First-principles data

According to r2SCAN+U, Ba3 Co1 O5 (I4/mcm) has a formation energy of -2.40 eV per atom. According to r2SCAN, with faces that a learned potential relaxed and DFT didn't, As4 Ga2 Ge1 Zn1 (I-4) has a formation energy of a 5 nm particle, from slabs that a learned potential relaxed and DFT didn't of -0.168 eV per atom. At the r2SCAN level, ordered Hf0.5Zr0.5O2 (P-4m2) shows a magnetic moment of 0.00 μB per atom. At the BEEF-vdW, on RPBE's structures level, tetragonal moly disilicide(001) surface (slab: large) shows an adsorption energy of CO by BEEF-vdW of -0.37 eV. According to r2SCAN, Al1 Be3 N3 (R3m) has a volume of 7.9 Å³ per atom. According to r2SCAN, Lu16Pt7Ge8 (Pm) (remark: the magnetic order is undecided) has a largest atomic moment of 0.05 μB, a magnetisation of 0.01 T and a size of the spin polarisation at Fermi level of 4 %. At the r2SCAN level, C10 N3 O2 Zr14 (P-3m1) shows a magnetic moment of 0.00 μB per atom. At the r2SCAN+rVV10 level, Ba1 Bi1 In1 S4 Se1 Sr1 (Cmc21) shows a formation energy of -1.47 eV per atom. At the HSE06 level, ThFe2P2 (Pnma) shows a theoretical band gap of 0.88 eV. According to r2SCAN, MnRuIrSi (F-43m) has a volume of 13.1 Å³ per atom. At the PBEsol level, Ce1 Ge1 Sn1 (Cmcm) shows a shear modulus of 43 GPa and a Young's modulus of 108 GPa. According to r2SCAN, the (111) surface of Lu2RuAl (Fm-3m) has a surface energy of 1.42 J/m². At the r2SCAN+rVV10 level, Bi1 O6 Sc1 Sn1(10-10) surface (P321) (remark: about 0.5 eV less on a face of like energy) shows a semilocal electron affinity of 6.21 eV and a semilocal ionisation energy of 7.99 eV. According to r2SCAN, half-Heusler HfIrAs has a formation energy of -1.00 eV per atom. According to r2SCAN, platinum monosilicide (P63/mmc) has a magnetic moment of 0.00 μB per atom. At the HSE06 level, Ba3 O9 W2 (R-3c) shows a theoretical least direct gap of 5.18 eV, a theoretical band gap with spin-orbit coupling of 5.09 eV, a density of 7.31 g/cm³ and an energy above competing phases of 11 meV/atom. At the derived from HSE06, and from the study of a defect (r2SCAN, against HSE06's band edges) level, H at an interstitial site (H_i) in O12 Si5 Ti1 (P2) shows a formation energy of H⁺ at hydrogen's donor level of 2.37 eV. According to B3LYP, Al16 Cu16 S16 Sn1 Te15 (P1) has a formation energy of -0.78 eV per atom. At the r2SCAN level, Cu2 Se3 Zr1(20-1) surface (C2/m) shows an ionization energy of 5.18 eV. According to r2SCAN, N3 Sc2 Ti1 (P4/nmm) has a formation energy of -2.08 eV per atom. According to HSEsol, ZnNi(CN)4 (P42/mcm) has a theoretical band gap of 5.25 eV. At the r2SCAN level, MgCu4Sn-type LuMgNi4 shows a density of 8.87 g/cm³, an energy above competing phases of -35 meV/atom, a cohesive energy of 4.48 eV/atom and a states at Fermi level of 0.69 per eV per atom. At the HSE06 level, BiTeOF7 (P21) shows a theoretical least direct gap of 4.64 eV, a theoretical band gap with spin-orbit coupling of 4.22 eV, a density of 3.91 g/cm³ and an energy above competing phases of 7 meV/atom. At the r2SCAN+rVV10 level, Ge4 K1 Nb16 Te16 (P4/m) shows a formation energy of -0.61 eV per atom. According to r2SCAN+rVV10, KCuTeO5 (P21/m) has a magnetic moment of 0.00 μB per atom. According to r2SCAN, the (01-11) surface of Tm2O2Se (P-3m1) has a surface energy of 0.75 J/m². At the r2SCAN level, Hg1 O4 Si2 (F-43m) shows a magnetic moment of 0.00 μB per atom. At the r2SCAN level, Co2 Ge1 Si1 Ta2(112) surface (P-4m2) (treated as non-magnetic) shows an ionization energy of 4.50 eV. According to r2SCAN+rVV10, As1 Ca1 Sn1 (P4/nmm) has a volume of 26.7 Å³ per atom. According to r2SCAN+rVV10, the (0001) surface of AgPa3O8 (P-3m1) (remark: may be polar) has a surface energy of 1.34 J/m². According to HSE06+D3, ordered Mg0.8Cd0.2Te (I-4) has a volume of 32.3 Å³ per atom. At the r2SCAN level, Al3 Ir8 Li3 Sn5 Ta8 (Pmm2) shows a bulk modulus of 195 GPa.